Calculated properties

We ran r2SCAN on orthorhombic Nb8Sn (#69) and found that its E_f is -0.05 eV per atom.
When cuprite (Cu2O) ((111) plane strained biaxially by +1.5%) is calculated with SCAN+rVV10, the strain energy per atom is 1.031 meV atom⁻¹ and the mean in-plane normal stress in the tension-positive convention is 0.518 GPa.
When trigonal Ti2CN4 (#164) is calculated with PBEsol, the static relative permittivity is 29.9.
When tetragonal TiRhAg2 (#139) is calculated with PET-OMat-S (machine-learned potential), the min. optical phonon freq. at Γ (imag. as negative) is 87.29 cm-1.
We ran r2SCAN on YZrP2 (C2/m) and found that its DOS near EF (about ±0.4 eV) is 0.363 states/eV per atom and its highest zone-center phonon frequency of the computed cell is 347.5 cm-1.
We ran HSE06 on tetragonal Ba5Bi2OSe (#123) and found that its calculated direct gap Eg,dir is 1.030 eV.
We ran PBEsol on tetragonal WRu4Al3 (#139) and found that its bulk modulus B0 is 252 GPa.
When rhombohedral CaAl2B2O7 (#155) is calculated with PBEsol, the C33 is 167.5 GPa, the C44 is 15.48 GPa, the Poisson's ratio (Voigt–Reuss–Hill average) is 0.349, the polycrystalline longitudinal elastic wave velocity vl is 7.853 km s⁻¹, the polycrystalline shear wave velocity is 3.785 km s⁻¹ and the Debye characteristic temperature from elastic data is 537.4 K.
When trigonal Hg4Zn2S3Se3 (#156) is calculated with MACE-MPA-0 (machine-learned potential) (remark: without LO-TO splitting), the highest optical phonon frequency at Γ is 283 cm-1.
When Y3PtZn2 (P4/mmm) is calculated with PBEsol (remark: without LO-TO splitting), the highest optical phonon frequency at Γ is 186 cm-1.
We ran optB88-vdW on tetragonal SrCu2GeP (#107) and found that its volume is 18.3 A^3/atom.
When monoclinic CsAuTe2Se (#15) is calculated with r2SCAN+D4+SOC, the E_f is -0.50 eV per atom.
When tetragonal Y2AuCu3 (#99) is calculated with HSE06, the calculated band gap is 0.00 eV.
When LuLiSSe (R-3m) is calculated with r2SCAN, the mass density is 5.719 g/cm^3, the mean NN distance is 2.595 Å, the lattice constant a is 4.265 Å, the unit-cell parameter c is 32.40 Å and the average Li-site bond length (7 nearest neighbors) is 2.787 Å.
We ran HSE06 on NaHS (P21/m) and found that its d_avg (S site to first-shell neighbours) is 1.345 Å.
We ran vdW-DF-cx on monoclinic HfZrTi2Si2 (#8) and found that its calculated band gap is 0.00 eV.